Computed values

formula  symmetry  functional  remark  result
Zn2BeO3 (zinc beryllium oxide)  Cmc21  r2SCANh  -  magnetic moment 0.00 μB per atom
Ba5Nb3O13 (barium niobium oxide)  P63/m  r²SCAN  without LO-TO splitting  highest zone-center phonon 838 cm⁻¹
Ta3O7F  Cmm2  r2SCANh  without LO-TO splitting  highest zone-center phonon 908 cm⁻¹
MgZn3O4 (magnesium zinc oxide)  Cm  r²SCAN  -  density 5.00 g/cm³; energy above competing phases 25 meV/atom; cohesive energy 4.13 eV/atom